First-principles data

| formula | system | theory | result |
|---|---|---|---|
| [WOF₃(OH)₂]²⁻(aq) | octahedral, doublet | ωB97M-V/SMD//B3LYP-D4 with no outer waters | IAO charge on W 1.98 e; IAO atomic charge averaged over the F ligands -0.69 e; mean q_IAO per OH ligand -0.55 e; intrinsic atomic orbital (IAO) partial charge of the oxo ligand -0.82 e; highest IAO charge on any H atom 0.380 e; Nα − Nβ on W 0.94 |
| [WO₂(C₃H₂O₄)₂]²⁻(aq) | distorted octahedral, singlet, ligand bound by 4 carboxyl O; ligand, in any protonation state: malonate | ωB97M-V/SMD//B3LYP-D4 with no outer waters | IAO charge on W 2.03 e; mean intrinsic atomic orbital charge per malonate ligand -1.30 e; mean q_IAO per oxo ligand -0.71 e |